Q: What does r²SCAN+rVV10 on rev-vdW-DF2 geometries give for an ordered monolayer of the amine C18H39N (R-NH2 → RNH2*, R = octadecyl) on bare rutile GeO2(110) (remark: not checked against measurements; sensitive to the slab's thickness; a small difference, which magnifies errors; at one density or more, not every molecule is bonded to the surface)?
A: The ΔE_rxn per additional molecule for a coverage change from 3.74 to 4.20 nm⁻² (exothermic if negative) is -1.4 eV.

Q: What does rev-vdW-DF2 give for an ordered monolayer of the carboxylic acid C13H26O2 (R-COOH → RCOO* + ½ H2, R = dodecyl) on clean (110) facet of RuAl (remark: not checked against measurements; r2SCAN+rVV10's magnetism here may be an artefact; a small difference, which magnifies errors)?
A: The ΔE_rxn per additional molecule for a coverage change from 3.19 to 3.99 nm⁻² (exothermic if negative) is -2.5 eV and the ΔE_rxn per additional molecule for a coverage change from 3.99 to 5.32 nm⁻² (exothermic if negative) is -2.4 eV.

Q: What does optB88-vdW on rev-vdW-DF2 geometries give for an ordered monolayer of the phosphonic acid C10H6F17O3P (R-PO(OH)2 → RPO3H* + ½ H2, R = 1H,1H,2H,2H-perfluorodecyl) on bare Pd(111) (remark: not checked against measurements; r2SCAN+rVV10's magnetism here may be an artefact; a small difference, which magnifies errors)?
A: The ΔE_rxn per additional molecule for a coverage change from 3.05 to 3.81 nm⁻² (exothermic if negative) is -2.2 eV.

Q: What does r²SCAN+rVV10 on rev-vdW-DF2 geometries give for an ordered monolayer of the phosphonic acid C7H9O3P (R-PO(OH)2 → RPO3H* + ½ H2, R = benzyl) on clean (100) facet of TiN (remark: not checked against measurements; a small difference, which magnifies errors)?
A: The ΔE_rxn per additional molecule for a coverage change from 3.20 to 3.74 nm⁻² (exothermic if negative) is -4.5 eV and the ΔE_rxn per additional molecule for a coverage change from 3.74 to 4.48 nm⁻² (exothermic if negative) is -3.3 eV.